Calculated properties

Li2Ni2O3 in Pmmm / r2SCAN / density 4.61 g/cm³ / energy relative to competing phases 107 meV/atom / E_coh per atom 4.43 eV/atom
Si: the Si(001) surface with 1 Sb, 1 Si and 3 H added, structure bc8753 / PBEsol / energy relative to the starting structure -0.31 eV
BaSc2Ga2(001) surface in I4/mmm / PBE / WF 1.98 eV
Cd4Te3S in Pmm2 / HSE06 / computed smallest direct band-gap energy E_g,dir 1.35 eV
K2Cu9S6 in Cm / r2SCAN / formation energy from the elements -0.46 eV/atom
PbBiSbO6 in P312 / HSE06 / computed smallest direct band-gap energy E_g,dir 2.98 eV
KSbO3 (potassium metaantimonate) in R-3, atoms: as cut / DD-RSH-CAM / computed electronic band gap from the dielectric-dependent range-separated hybrid DD-RSH-CAM 6.50 eV
M'-LuTaO4 in P2/c / r2SCAN / density 9.77 g/cm³ / energy relative to competing phases -64 meV/atom / E_coh per atom 7.47 eV/atom; vs lab value: LuTaO4 (phase not stated): density 9.75 g/cm³
Sm2O3 (samaria) in Cmc21 / r2SCAN (remark: 4f moments left out) / net magnetization 0.00 μB per atom
fourfold-coordinated vacancy adjacent to two Sc dopants in Y2O3 at Δμ(O) = −2 eV / r2SCAN (Freysoldt) / thermal trap depth of the first electron 2.00 eV / U value of the defect 0.843 eV / E_bind 0.724 eV
HgPt7O16 in C2/m / r2SCAN / cell volume per atom 11.1 Å³/atom
Cu3SBr in Fmm2 / HSE06 / computed band gap E_g 1.58 eV